Calculations on the (110) surface of tetragonal CrRh4 [I4/m, no. 87] (4.2 Å thick film) with r²SCAN yield a work function of 4.5 eV.

With SOGGA, we obtain for the (100) surface of tetragonal As2Ga2In3Sb3 [I-4m2, no. 119] (4.4 Å thick film) (remark: doubtful: it includes the strain energy of another functional's geometry) a surface energy of 0.4 J/m².